DFT results

4H-carborundum (space group P63mc, No. 186), S substituting for C complexed with P substituting for Si (S_C–P_Si), lowest formation energy configuration for each q | DFT-HSE06 (remark: the pair may not be bound; not checked against measurements) | relaxation volume at charge +3, Fermi level at the top of the valence band 7.6 Å3 | relaxation volume in charge state +3 with the Fermi level at the conduction band minimum 8.8 Å3 | change in formation energy per unit tensile biaxial strain in the (001) plane for charge state +3 with the Fermi level at the valence band maximum -310 meV/% | strain sensitivity of the defect formation energy under [100] uniaxial tensile stress, signed minimum over orientations (q = +3, Fermi level at VBM) -127 meV/% | strain coefficient of the formation energy (tension positive) for uniaxial loading along [100] with free lateral relaxation, most positive over orientations, charge +3, Fermi level at E_V -114 meV/%
amorphous oxide with a metal composition of In:Ga:Zn = 5:1:6, O atom (bonded to 2 In and 2 Zn; 3.95 Å from the defect) at an O vacancy (charge +2; the missing O was bonded to 3 In; nearest metals In at 2.1 Å, In at 2.3 Å, In at 2.4 Å, In at 3.0 Å and In at 3.2 Å) | DFT-r2SCAN (remark: not checked against measurements; a learned potential made the glass; without the cell's charged background, about 0.2 eV higher per unit of positive charge; with the core hole its sign may differ) | O 1s binding energy shift without final-state effects, relative to the O average in the defect-free film 0.00 eV | ΔE_B(O 1s, initial state) with respect to the same site in the defect-free cell 0.27 eV
ruthenium oxide (space group P42/mnm, No. 136), rutile structure, shear on the (001) plane in the [010] direction, remaining stresses relaxed to zero | DFT-r2SCAN | Ru-O bond length (most elongated bond of this type) under a shear strain of 35% 2.085 angstrom | Ru-O bond length (most elongated bond of this type) under a shear strain of 35.9% 2.075 angstrom | Ru-O bond length (most elongated bond of this type) under a shear strain of 36.8% 2.056 angstrom | Ru-O bond length (most elongated bond of this type) under a shear strain of 38.5% 2.028 angstrom
zinc-blende Ge0.5Si0.5 (space group F-43m, No. 216), Sc substituting for Si (Sc_Si) | DFT-r2SCAN (remark: a lower state may be missing; this charge state isn't settled) | μ_Sc in the PAW sphere at defect charge state q = 0 0.20 μ_B
the reaction CH3CH(CH3)NC(CH3)N* → CH3CH(CH3)NCCH3* + N* on Al/Cu-terminated θ-CuAl2(101) | rev-vdW-DF2 (remark: this method missed its lab check; the surface itself rearranges) | activation energy from the adsorbed reactant 1.06 eV
antipolar orthorhombic (Pbca) HfO2 with uncompensated vacancies on 3.12% of the O sites, clamped to the polar phase's (111) plane at 0% biaxial strain, in its own lowest orientation, Hf32O62 cell | DFT-PBEsol (remark: not checked against measurements) | energy relative to the polar orthorhombic Pca2_1 film -17.5 meV per formula unit
GaAs(110) clean surface, reaction PH3(g) → PH2* + H* (dissociative adsorption; PH2 goes to the Ga atom and H to the Sb atom) at two bonded surface atoms (bare Ga and bare Sb), 1.35 nm² surface cell | transition-state theory on RPBE//r2SCAN+rVV10 (remark: r2SCAN+rVV10 missed its lab check on barriers) | log10 of the reaction rate per free site in s⁻¹ from the gas at 1 Torr and 400 °C -6.2 | log10 of the reaction rate per free site in s⁻¹ from the gas at 1 Torr and 550 °C -4.5 | log10 of the reaction rate per free site in s⁻¹ from the gas at 1 Torr and 700 °C -3.3
TaF(ad) → Ta(ad) + F(ad) on the Al-terminated Al3Ta(110) slab pre-dosed with 9.3 C per nm², surface cell area 1.4 nm² | RPBE//rev-vdW-DF2 (remark: the surface itself rearranges; the layer rearranges into a lower form than its reference; an adsorbed state may be short-lived; the layer has a lower arrangement that the search missed; the barrier may be too high, as the path starts above the reactants' lowest state; the saddle has no imaginary mode on a rigid slab; counts from the reactant's rearranged layer; the top may be too high, as its layer is in a higher form than the reactant's; the search may have missed a lower arrangement of the layer; may include a further rebuilding of the surface; the barrier may be too low, as DFT didn't follow the whole path) | activation energy from the adsorbed reactant 1.70 eV
HfO2 with an interfacial layer of SiO2 on Si0.75Ge0.25(001) strained to match silicon, added Al atom (bonded to 1 O at 1.70 Å, 1 Si at 2.37 Å and 1 Ge at 2.39 Å; 0.7 Å into the Si0.75Ge0.25 from the Si0.75Ge0.25/SiO2 interface at the channel's upper face) at a Si dangling bond (backed by one Ge, one O and one Si) with Al in place of the Si (charge 0; 0.7 Å into the Si0.75Ge0.25 from the Si0.75Ge0.25/SiO2 interface at the channel's upper face) in a stack | HSE06 ΔSCF (remark: atoms' shifts narrowly missed their lab check; one small model of the interface; the alloy is an ordered stand-in) | aluminum 2p core-electron binding energy (ref. Si0.75Ge0.25 VBM, single-line experimental calibration) 73.48 eV
Ta at the Σ11 (332)[1-10] symmetric tilt grain boundary in fcc Cu, taking the place of copper atoms, 0.83 solute atoms per square nanometre | r2SCAN + Landauer transport (remark: this method missed its lab check on pure metals' clean boundaries; may not be converged) | excess specific resistance relative to the clean boundary 0.152 fΩ m² | specific resistance 0.334 fΩ m² | mean electron reflectance 27.3 % | Landauer G/A 0.8157 ×10¹⁵ S/m²
reaction SiH3CH3* → SiH2CH3* + H* on Si-terminated MnP-type RhSi(011) (axes b < a < c) precovered with 4.4 CH2CHCH2 per nm², surface cell area 1.58 nm² | r2SCAN+rVV10//rev-vdW-DF2 (remark: not checked against measurements) | ΔE_r (each adsorbed species calculated separately) -0.70 eV
a-Ga-Zn-O (cation ratio Ga:Zn = 1:5), Zn atom (bonded to 4 O; 2.82 Å from the defect) at an O vacancy (charge 0; the missing O was bonded to 1 Ga and 3 Zn; nearest metals Ga at 1.5 Å, Zn at 1.6 Å, Zn at 2.7 Å, Zn at 2.8 Å and Zn at 3.1 Å) | DFT-r2SCAN (remark: such values missed their lab check; a learned potential made the glass) | ⁶⁷Zn quadrupole coupling constant (C_Q) -27.5 MHz | asymmetry η_Q of the quadrupole coupling tensor 0.75
wurtzite GaN (space group P63mc), F on N's site next to Mn on Ga's site, in its lowest form at each charge | DFT-r2SCAN (remark: not checked against measurements) | relaxation volume at charge +2, Fermi level at the top of the valence band 7.6 Å3 | relaxation volume in charge state +2 with the Fermi level at the conduction band minimum 19.0 Å3 | change in formation energy per unit tensile biaxial strain in the (001) plane for charge state +2 with the Fermi level at the valence band maximum -272 meV/% | strain sensitivity of the defect formation energy under [100] uniaxial tensile stress, signed minimum over orientations (q = +2, Fermi level at VBM) -111 meV/% | strain coefficient of the formation energy (tension positive) for uniaxial loading along [100] with free lateral relaxation, most positive over orientations, charge +2, Fermi level at E_V -82 meV/%
amorphous SiO2 surface with 4.1 OH groups per square nanometer, reaction (O)2Al(OiPr)* + H2O → (O)2Al(OH)* + iPrOH (co-reactant's ligand exchange; following O-H* + AlMe2(OiPr) → O-AlMe(OiPr)* + CH4 and then O-H* + O-AlMe(OiPr)* → (O)2Al(OiPr)* + CH4; the grafted Al is bonded to two O, one OH and one Si of the surface), 1.45 nm² supercell | HSE06-D3(BJ)//r2SCAN+rVV10 with a ωB97M-V cluster correction (remark: not checked against measurements; one patch of a glass that a learned potential made) | overall reaction energy ΔE (isolated reactants → isolated products) 0.30 eV | reaction energy ΔE_r before product desorption, referenced to the separated reactants -1.55 eV | energy change on desorption of the product molecule (adsorbed → gas) 1.85 eV
diamond cubic elemental silicon (space group Fd-3m, No. 227), Bi–vacancy pair (V_Si–Bi_Si), charge -1, spin 1, about C3v symmetry, nucleus: Si with 4 Si at 2.36 Å, 3.91 Å from the atom with the most spin, mean of 3 alike | PBEsol on HSE06 geometries | Voronoi spin population of the atom 0.021 electrons
bare tetragonal W2N(001), of the β-Mo2N type, ordered monolayer of the amine C8H19N (R-NH2 → RNH2*, R = octyl), 5.46 molecules per nm², 1 per cell | optB88-vdW on rev-vdW-DF2 geometries (remark: not checked against measurements; noisy by about 0.05 eV) | substrate workfunction (WF) before SAM deposition 4.23 eV